[r²SCAN] Mg₅Tl₂ (Ibam): interband ε2 (0.5 eV) = 50, interband ε2 (0.75 eV) = 29, interband ε2 (1 eV) = 33, interband ε2 (1.25 eV) = 54, interband ε2 (1.5 eV) = 72, interband ε2 (2 eV) = 30
[r²SCAN] SrZn2 (P63/mmc): interband ε2 (3 eV) = 8.1, interband ε2 (5 eV) = 4.8
[r²SCAN] TaNb₁₂Au₃ (Pmmm): interband ε2 (3 eV) = 16, interband ε2 (5 eV) = 11
[r2SCAN+rVV10] La₃ScSb₂ (Immm): interband ε2 (3 eV) = 10, interband ε2 (5 eV) = 8.9
[r²SCAN] CaIrAl₄ (Pmma): interband ε2 (3 eV) = 19, interband ε2 (5 eV) = 7.0
[r²SCAN] Cu3Ag2Al8 (Cmmm): interband ε2 (3 eV) = 22, interband ε2 (5 eV) = 4.3
[r²SCAN] Ba3Au3Zn8 (Immm): interband ε2 (0.5 eV) = 86, interband ε2 (0.75 eV) = 39, interband ε2 (1 eV) = 23, interband ε2 (1.25 eV) = 20, interband ε2 (1.5 eV) = 17, interband ε2 (2 eV) = 13
[r²SCAN] MgHfTi (Cmcm): interband ε2 (3 eV) = 15, interband ε2 (5 eV) = 7.6